Calculated properties

Task: estimate the r2SCAN+rVV10 result for a free-standing (110) film of 2 cation layers cut from tetragonal (P42/nmc) Hf0.5Zr0.5O2 (indexed on a 3.6 × 3.6 × 5.2 Å cell, Hf and Zr in alternate planes, bare, held to its symmetry) (remark: not checked against measurements; keeps its phase only while its symmetry is held).
Answer: surface stress along the cell's 5.06 Å edge (positive if tensile) 4.67 N/m, surface stress perpendicular to the cell's 5.06 Å edge (positive if tensile) 3.85 N/m and magnitude of the shear surface stress along the cell's 5.06 Å edge 0.01 N/m

Q: What does r2SCAN+rVV10 give for an unsupported 2-cation-layer (001) slab cleaved from ferroelectric o-ZrO2 (Pca21) (polarization along c, 1 OH⁻ adsorbed on the positive surface and 1 H⁺ on the negative surface per 27 Å² cell) (remark: not checked against measurements; it may have no barrier to the lower form; only metastable)?
A: The surface stress along the cell's 5.06 Å edge (positive if tensile) is 1.06 N/m, the surface stress perpendicular to the cell's 5.06 Å edge (positive if tensile) is -0.54 N/m and the magnitude of the shear surface stress along the cell's 5.06 Å edge is 2.37 N/m.